Calculations on chromic fluoride (space group Fd-3m) with r2SCAN+U yield a bulk over shear modulus of 1.46, a longitudinal sound speed of 6.61 km/s, a transverse sound speed of 3.96 km/s, a mean sound speed of 4.38 km/s, a Debye temperature of 512 K and a minimum lattice thermal conductivity of 1.2 W/(m K). With DFT (r2SCAN), we obtain for Ti11Sb5 (space group I422) a plasma frequency of 2.12 eV, a rms Fermi velocity of 1.89 ×10⁵ m/s, a resistivity times mean free path of 22.0 ×10⁻¹⁶ Ω m², a lowest plasma frequency of 1.52 eV, a highest plasma frequency of 2.97 eV and a resistivity times mean free path along best axis of 12.2 ×10⁻¹⁶ Ω m².